According to r²SCAN, cubic Mo3Ru (210) (Pm-3n) has a surface energy of 3.0 J/m2.